Calculated properties

compound, symmetry, case, functional, remark, result
kermesite (antimony oxysulfide), -, "two-dimensional (2D) nanosheet, 1 layer", r2SCAN+D3(BJ), -, hole mass (harmonic mean over directions) 2.308 m_e
V₂AgLi₅S₆Se₂, Cm, -, DFT-LDA, -, hole mass (harmonic mean over directions) 1.434 m_e; energy of mixing from Ag3VS3Se and Li3VS3Se in the R3m structure -6.132 meV/atom
Rb2K2Zn2SiGe, Amm2, -, DFT (PBEsol), -, hole mass (harmonic mean over directions) 1.106 m_e; shear modulus (Hill average) 8.14 GPa; Young's modulus (Hill average) 21.09 GPa; highest zone-centre vibration of the computed cell 330.3 cm⁻¹; energy of mixing from RbKZnGe and RbKZnSi in the Amm2 structure 0.019 meV/atom; Poisson's ratio (Hill average) 0.295
Pb₄Sr₂TeSe₅, C2/m, -, DFT (r2SCAN), -, hole mass (harmonic mean over directions) 0.289 m_e; energy of mixing from SrPb2Te3 and SrPb2Se3 in the P-3m1 structure -1.867 meV/atom
Ga₂Al₃N₃As₂, C2, -, DFT (PBEsol), doubtful, hole mass (harmonic mean over directions) 2.378 m_e
RhTeBr, P2₁/m, "two-dimensional (2D) nanosheet, 1 layer", r2SCAN+D3(BJ), -, hole mass (harmonic mean over directions) 0.918 m_e
SnGeS₃, P2₁/c, "two-dimensional (2D) nanosheet, 2 layers", rVV10, -, hole mass (harmonic mean over directions) 0.697 m_e
ZnMgSe₂, Cmmm, -, DFT (PBEsol), -, hole mass (harmonic mean over directions) 0.614 m_e; shear modulus (Hill average) 14.03 GPa; Young's modulus (Hill average) 38.53 GPa; Poisson's ratio (Hill average) 0.373; longitudinal speed of sound in a polycrystal 4.147 km/s; transverse speed of sound in a polycrystal 1.865 km/s
CdMgS₂, Cm, -, DFT (r2SCAN), -, hole mass (harmonic mean over directions) 0.609 m_e; shear modulus (Hill average) 19.11 GPa; Young's modulus (Hill average) 51.91 GPa; Poisson's ratio (Hill average) 0.358; longitudinal speed of sound in a polycrystal 4.982 km/s; transverse speed of sound in a polycrystal 2.343 km/s
SnTeS4, Pmn21, "sheet, 4 layers", DFT-LDA, -, hole mass (harmonic mean over directions) 0.568 m_e
Li2ScSbS4, P2/m, -, DFT (PBEsol), -, hole mass (harmonic mean over directions) 0.283 m_e; shear modulus (Hill average) 34.29 GPa; Young's modulus (Hill average) 84.92 GPa; highest zone-centre vibration of the computed cell 327.1 cm⁻¹; Poisson's ratio (Hill average) 0.238; longitudinal speed of sound in a polycrystal 5.380 km/s
OsW₂Te₄, P-1, -, DFT (r2SCAN), -, hole mass (harmonic mean over directions) 0.942 m_e
PbInClI₂, Cmcm, "two-dimensional (2D) nanosheet, 3 layers", rVV10, doubtful, hole mass (harmonic mean over directions) 0.870 m_e
In₂Po₅, C2/m, "two-dimensional (2D) nanosheet, 2 layers", DFT-LDA, -, hole mass (harmonic mean over directions) 0.373 m_e
uranyl fluoride, R-3m, -, rVV10+SOC, -, hole mass (harmonic mean over directions) 3.732 m_e
In₄Be₂SiGeN₈, Amm2, -, EV93, -, hole mass (harmonic mean over directions) 0.402 m_e
AgLiK₂Rb₂As₂, P-1, -, WC, doubtful, hole mass (harmonic mean over directions) 3.540 m_e
Ruddlesden-Popper Cd₂Rb₃Cl₇, -, -, HISS+SOC, doubtful, hole mass (harmonic mean over directions) 3.071 m_e
LiH₃S₂, C2/m, -, PBEsol+D3, doubtful, hole mass (harmonic mean over directions) 1.323 m_e
Cs5HBr4, I4/mmm, -, r2SCAN+D3(BJ)+SOC, -, hole mass (harmonic mean over directions) 2.159 m_e
PdCsO₆I, P312, -, hybrid DFT (HSE06), doubtful, hole mass (harmonic mean over directions) 3.195 m_e
Ga₂CaP₂O₇, R32, -, DFT (r2SCAN), -, hole mass (harmonic mean over directions) 1.854 m_e
cesium silver bismuth chloride, I4/m, -, SG4, doubtful, hole mass (harmonic mean over directions) 0.407 m_e
B₄PAs₂Sb, R3m, -, MVS, -, hole mass (harmonic mean over directions) 0.268 m_e